DFT results

1. ScMn2 (Fd-3m), keeping the ScOs2 lattice: HISS density of states within about 0.2 eV of the Fermi level 0.645 states/eV per atom, spin polarisation near the Fermi level -64.27 %, largest spin moment on one atom 3.901 μB
2. Hf4MoGa (P4/mcc): OFR2 density of states within about 0.4 eV of the Fermi level 0.932 states/eV per atom